According to DFT (PBEsol), ordered CuGaSeTe₀.₅S₀.₅ [C2] has a hole mass (harmonic mean over directions) of 0.147 m_e, a shear modulus (Hill average) of 31.19 GPa, a Young's modulus (Hill average) of 81.46 GPa, a highest zone-centre vibration of the computed cell of 317.2 cm⁻¹, an energy of mixing from CuGaSeTe and CuGaSeS in the I212121 structure of 2.187 meV/atom and a Poisson's ratio (Hill average) of 0.306.
According to hybrid DFT (HSE06), ordered In₀.₅Al₀.₅Te [C2/m] has an energy of formation of -0.42 eV/atom.
At the DFT (PBEsol) level, Pt₂MgCaO₆ [R3] (remark: without LO-TO splitting) shows a top optical phonon of 611 cm-1.
At the DFT (r2SCAN) level, MnZn5 [Cmmm] shows a net moment of 0.55 μB/atom.
According to LC-ωPBE, SiSe2 [I-42d] has a calculated smallest direct gap of 8.159 eV.
At the DFT-LDA level, Cd3PbSTe3 [P3m1] shows a hole mass (harmonic mean over directions) of 0.329 m_e.
At the DFT (PBEsol) level, LaRu2Ga3 [P6/mmm] shows an energy of formation of -0.42 eV/atom.
According to SevenNet-l3i5 (machine-learned potential), Mn2Bi [P4/nmm] (remark: not the ground state) has an elastic constant C44 of 33.18 GPa, a Poisson's ratio (Hill average) of 0.128, a longitudinal speed of sound in a polycrystal of 3.015 km/s, a transverse speed of sound in a polycrystal of 1.969 km/s and an elastic Debye temperature of 241.8 K.